{"formula": "Fe₂CrCSn", "sg": "P4/mmm", "case": "Mn replacing Cr (Mn_Cr), 25% Mn", "xc": "DFT-r2SCAN", "density of states within about 0.4 eV of the Fermi energy [states/eV per atom]": 0.700, "near-E_F spin polarization [%]": -23.33, "net μ_spin per cell [Bohr magnetons]": 19.83, "maximum spin magnetic moment on a single atom [Bohr magnetons]": 2.315}
{"formula": "zirconium titanium nitride (ZrTi₂N₄)", "sg": "Cmcm", "case": "Ta replacing Ti (Ta_Ti), 1 in 12", "xc": "DFT-PBEsol", "density of states within about 0.4 eV of the Fermi energy [states/eV per atom]": 0.082}
{"formula": "palladium niobium sulfide (PdNb₂S₆)", "sg": "C2/m", "case": "neutral Pd interstitial (Pdᵢ), 27-atom cell", "xc": "DFT-HSE06", "density of states within about 0.4 eV of the Fermi energy [states/eV per atom]": 0.186}
{"formula": "calcium silver gallium germanide (Ca₂AgGa₃Ge₄)", "sg": "P4̄m2", "case": "Cu replacing Ag (Cu_Ag), 25% Cu", "xc": "DFT-r2SCAN", "density of states within about 0.4 eV of the Fermi energy [states/eV per atom]": 0.268}
{"formula": "inverse Heusler CoFe₂Ge", "xc": "DFT-r2SCAN", "density of states within about 0.4 eV of the Fermi energy [states/eV per atom]": 0.575, "near-E_F spin polarization [%]": -24.44, "maximum spin magnetic moment on a single atom [Bohr magnetons]": 2.799}
{"formula": "Mg6LaCu2", "sg": "P4/mmm", "case": "Mn substituting for Cu, 12.5% Mn", "xc": "r2SCAN+rVV10", "remark": "doubtful: the k-mesh, or the interpolation on it, may be too coarse", "density of states within about 0.4 eV of the Fermi energy [states/eV per atom]": 0.514, "near-E_F spin polarization [%]": -1.85}
{"formula": "FeRhNi₂ intermetallic", "sg": "P4/mmm", "case": "Cu replacing Fe (Cu_Fe), 25% Cu", "xc": "HSE12s", "density of states within about 0.4 eV of the Fermi energy [states/eV per atom]": 0.359, "near-E_F spin polarization [%]": -45.85, "net μ_spin per cell [Bohr magnetons]": 21.3, "maximum spin magnetic moment on a single atom [Bohr magnetons]": 3.701}
{"formula": "Ti₂Ir₂In intermetallic", "sg": "P4/mbm", "case": "neutral missing Ti atom (v_Ti), 30-atom cell", "xc": "optB88-vdW", "density of states within about 0.4 eV of the Fermi energy [states/eV per atom]": 0.719}
{"formula": "zinc manganese telluride (ZnMn₂Te₄)", "sg": "I4₁/amd", "xc": "DFT-PBEsol", "density of states within about 0.4 eV of the Fermi energy [states/eV per atom]": 0.666, "near-E_F spin polarization [%]": -2.19, "maximum spin magnetic moment on a single atom [Bohr magnetons]": 3.672}
{"formula": "Ba2MnSi3", "sg": "Fmmm", "xc": "r2SCAN+rVV10", "density of states within about 0.4 eV of the Fermi energy [states/eV per atom]": 0.454, "near-E_F spin polarization [%]": -26.84, "maximum spin magnetic moment on a single atom [Bohr magnetons]": 4.012}
{"formula": "Cr₄GeC₂As", "sg": "P6̄m2", "case": "N replacing C (N_C), 1 in 8", "xc": "DFT-HSE06", "density of states within about 0.4 eV of the Fermi energy [states/eV per atom]": 0.239, "near-E_F spin polarization [%]": 0.37, "maximum spin magnetic moment on a single atom [Bohr magnetons]": 2.884}
{"formula": "strontium magnesium iridium germanide (Sr₂MgIr₄Ge₃)", "sg": "P4̄m2", "xc": "SG4", "density of states within about 0.4 eV of the Fermi energy [states/eV per atom]": 0.379}
{"formula": "θ-CuAl₂", "sg": "I4/mcm", "case": "Mn replacing Cu (Mn_Cu), 12.5% Mn", "xc": "DFT-PBEsol", "density of states within about 0.4 eV of the Fermi energy [states/eV per atom]": 0.414, "near-E_F spin polarization [%]": -6.77, "net μ_spin per cell [Bohr magnetons]": 1.288, "maximum spin magnetic moment on a single atom [Bohr magnetons]": 1.279}
{"formula": "RuAgO4", "sg": "I41/a", "xc": "DFT-PBEsol", "density of states within about 0.4 eV of the Fermi energy [states/eV per atom]": 0.497}
{"formula": "TaNb3Mo4", "sg": "Pmmm", "xc": "DFT-PBEsol", "density of states within about 0.4 eV of the Fermi energy [states/eV per atom]": 0.689}
{"formula": "Ti5Mo3", "sg": "Pmm2", "xc": "SG4", "density of states within about 0.4 eV of the Fermi energy [states/eV per atom]": 1.440}
{"formula": "NbWCo₄ intermetallic", "sg": "P3̄m1", "case": "Fe replacing Co (Fe_Co) (site 1 of 3), 1 in 24", "xc": "DFT-HSE06", "density of states within about 0.4 eV of the Fermi energy [states/eV per atom]": 0.401, "near-E_F spin polarization [%]": 13.48, "net μ_spin per cell [Bohr magnetons]": 54.13, "maximum spin magnetic moment on a single atom [Bohr magnetons]": 3.336}
{"formula": "La2AgCu3As4", "sg": "P-4m2", "case": "neutral O interstitial, 30-atom cell", "xc": "DFT-PBEsol", "density of states within about 0.4 eV of the Fermi energy [states/eV per atom]": 0.233}
{"formula": "ordered Si₀.₅Ge₀.₂₅Sn₀.₂₅", "sg": "Pmm2", "xc": "DFT-r2SCAN", "density of states within about 0.4 eV of the Fermi energy [states/eV per atom]": 0.078}
{"formula": "Hf₃PdCu₂Zn₃ intermetallic", "sg": "P6̄2m", "xc": "DFT-PBEsol", "density of states within about 0.4 eV of the Fermi energy [states/eV per atom]": 0.672}
{"formula": "Mo₃ReS₄Se₄", "sg": "No. 44", "case": "neutral Re-on-Se antisite defect (next to 3 Mo), supercell of 24 atoms", "xc": "r2SCAN+rVV10", "density of states within about 0.4 eV of the Fermi energy [states/eV per atom]": 0.464}
{"formula": "Ti₂Rh₉Zn intermetallic", "sg": "P4/mmm", "case": "neutral Rh-on-Ti antisite defect (Rh_Ti), 48-atom cell", "xc": "optPBE-vdW", "density of states within about 0.4 eV of the Fermi energy [states/eV per atom]": 0.951}
{"formula": "RhSn₄ intermetallic", "sg": "C2/m", "case": "neutral missing Rh atom (v_Rh), 30-atom cell", "xc": "DFT-PBEsol", "density of states within about 0.4 eV of the Fermi energy [states/eV per atom]": 0.438}
{"formula": "ordered W₁.₅Mo₁.₅Ni", "sg": "P4mm", "case": "neutral missing Ni atom (v_Ni) (next to 8 Mo and 4 W), 32-atom cell", "xc": "r2SCAN+rVV10", "density of states within about 0.4 eV of the Fermi energy [states/eV per atom]": 0.840}